First-principles data

PET-MAD-S 1.6 (machine-learned potential) predicts that BeCd2Te3 (space group Cmc21) has a formation energy per atom of -0.54 eV atom⁻¹.
r2SCAN gives Y₃AgCu₂ (space group P4/mmm, tetragonal) a formation energy per atom of -0.28 eV atom⁻¹.
r2SCAN+rVV10 gives MgPb₂S₂Se (space group P3m1, trigonal) (remark: doubtful: it includes the strain energy of another functional's geometry) a formation energy per atom of -0.97 eV atom⁻¹.
r2SCAN+rVV10 gives TiNb3C2As2 (space group P3m1) (remark: doubtful: it includes the strain energy of another functional's geometry) a formation energy per atom of -0.89 eV atom⁻¹.
PBEsol predicts that Ba₂Ag₃In₆ (space group P-62m, hexagonal) has a formation energy per atom of -0.31 eV atom⁻¹.
As measured, CdI2 (phase not stated) has a formation enthalpy of -48.83 kcal/mol (from solid iodine). vdW-DF-cx predicts that 12H-cadmium diiodide (space group P-3m1, trigonal) (remark: doubtful: it includes the strain energy of another functional's geometry) has a formation energy per atom of -0.87 eV atom⁻¹.
r2SCAN+rVV10 gives Ni₃Cu₂Al₃ (space group P-1, triclinic) (remark: doubtful: it includes the strain energy of another functional's geometry) a formation energy per atom of -0.39 eV atom⁻¹.
SevenNet-l3i5 (machine-learned potential) predicts that W₃Ga (space group Pm-3n, cubic) has a formation energy per atom of 0.08 eV atom⁻¹.
mBEEF gives Rb₃HCl₂ (space group P-3m1, trigonal) (remark: doubtful: it includes the strain energy of another functional's geometry) a formation energy per atom of -1.60 eV atom⁻¹.
LDA predicts that Ta₂Se₅ (space group Pmmn, orthorhombic) (remark: doubtful: it includes the strain energy of another functional's geometry) has a formation energy per atom of -0.30 eV atom⁻¹.
MACE-MPA-0 (machine-learned potential) predicts that Mg₂Zn₂Se₃Te (space group Cm, monoclinic) has a formation energy per atom of -0.90 eV atom⁻¹.
HSE06 gives RbKZnSi (space group Amm2, orthorhombic) a formation energy per atom of 0.00 eV atom⁻¹.